Computed values

YSc2N3 (yttrium scandium nitride) [P21/m, no. 11], (100)-oriented surface, 16.9 Å thick layer
functional: HSE06
electron affinity: 2.47 eV

In4GaP3As2 [Imm2, no. 44], (100)-oriented surface, 8.3 Å thick layer
functional: PBEsol
electron affinity: 3.99 eV

BaSr5O6 (barium strontium oxide) [C2/m, no. 12], (010)-oriented surface, 5.5 Å thick layer
functional: SG4
electron affinity: 1.71 eV

HgZnS2 (mercury zinc sulfide), film with its surfaces parallel to the (11-20) planes, approximately 8 Å thick, indexed in the unit cell of the ordered structure
functional: HSEsol
electron affinity: 4.16 eV

BaAgP [P63/mmc], (11-20) surface, 11.1 Å film
functional: MGGAC
electron affinity: 2.79 eV

Si4CGe3 [P3m1, no. 156], (11-20)-oriented surface, 9.2 Å thick layer
functional: r²SCAN+rVV10
electron affinity: 4.62 eV

Ca4N2BrI [R-3m, no. 166], (11-20)-oriented surface, 3.7 Å thick layer
functional: r²SCAN+rVV10+SOC
electron affinity: 1.71 eV

Rb2AuCuTe2 (rubidium gold copper telluride), film with its surfaces parallel to the (100) planes, slab thickness of about 8 Å, indexed in the ordered cell, Rb atoms nearest the surface replaced with K
functional: HISS
electron affinity: 2.25 eV

K3VO4 (potassium vanadium oxide) [I-42m, no. 121], (100)-oriented surface, 13.9 Å thick layer
functional: r2SCAN
electron affinity: 1.50 eV

Al4NP3 [R3m, no. 160], (11-20)-oriented surface, 5.5 Å thick layer
functional: optB88-vdW
electron affinity: 4.84 eV

Sc4GeO8 [C2/m], (100) surface, 10.1 Å film
functional: HISS
electron affinity: 3.57 eV

Al2SSe2 [Imm2, no. 44], (100)-oriented surface, 11.4 Å thick layer
functional: LDA
electron affinity: 4.08 eV

RhBiSe (rhodium bismuth selenide) [P213, no. 198], (001)-oriented surface, 9.4 Å thick layer
functional: r2SCAN
electron affinity: 4.64 eV

Ag2SnSe3 (silver tin selenide) [Fdd2, no. 43], (010)-oriented surface, 12.8 Å thick layer
functional: HSE06
electron affinity: 4.72 eV

alpha-CuAlBr4 [P-42c, no. 112], (101)-oriented surface, 5.0 Å thick layer
functional: r2SCAN
electron affinity: 2.76 eV

Au5BiS4 (gold bismuth sulfide) [P-1, no. 2], (100)-oriented surface, 12.1 Å thick layer
functional: r²SCAN+SOC
electron affinity: 4.98 eV

In3Ga2As4Sb [Cm, no. 8], (010)-oriented surface, 4.2 Å thick layer
functional: HSE06
electron affinity: 3.37 eV

intermetallic BaCaPb [P4/nmm, no. 129], (101)-oriented surface, 4.4 Å thick layer
functional: r2SCAN
electron affinity: 2.06 eV

YAl3O6, (100) film, about 10 Å thick (on the ordered crystal's own axes), with Sc for the outermost Al
functional: PBEsol
electron affinity: 1.32 eV

AgCd2AlSe4 (silver cadmium aluminum selenide) [I-42m, no. 121], (100)-oriented surface, 9.0 Å thick layer
functional: HISS
electron affinity: 4.49 eV

Hf3Zr2Se10 (hafnium zirconium selenide), 2D slab
functional: HSEsol
electron affinity: 4.98 eV

ScTlGeCl6 [P312, no. 149], (11-20)-oriented surface, 10.0 Å thick layer
functional: PBEsol
electron affinity: 3.65 eV

LiBiF4 (lithium bismuth fluoride) [I41/a, no. 88], (001)-oriented surface, 11.2 Å thick layer
functional: PBEsol
electron affinity: 3.34 eV

NaLi2AgI4 (sodium lithium silver iodide) [I-42m, no. 121], (100)-oriented surface, 9.9 Å thick layer
functional: HSE06
electron affinity: 3.20 eV

TeSe2, 2D slab
functional: HSEsol
electron affinity: 3.76 eV

Cd3Hg2S4Te [Imm2], (100) surface, 8.5 Å film
functional: r2SCAN
electron affinity: 4.47 eV

ScBiSe3 (scandium bismuth selenide) [P21/m, no. 11], (010)-oriented surface, 3.9 Å thick layer
functional: HSEsol
electron affinity: 3.83 eV

Ag2Cr2SiS6 [C2/m, no. 12], (010)-oriented surface, 5.1 Å thick layer
functional: HSE06
remark: not the ground state
electron affinity: 4.88 eV

Sn2GeSe3 [P3m1, no. 156], (11-20)-oriented surface, 6.2 Å thick layer
functional: PBEsol
electron affinity: 4.11 eV

PtS2 (platinum sulfide) [Pbca, no. 61], 2D slab, thickness of 3 layers
functional: SCAN+rVV10
electron affinity: 3.82 eV

scheelite-type ScVO4, (001)-oriented surface, 10.6 Å thick layer
functional: r²SCAN+D3(BJ)-ATM
electron affinity: 5.34 eV

Sr2Mn2SnO8 (strontium manganese tin oxide) [C2/m, no. 12], (110)-oriented surface, 10.4 Å thick layer
functional: PBEsol
electron affinity: 3.40 eV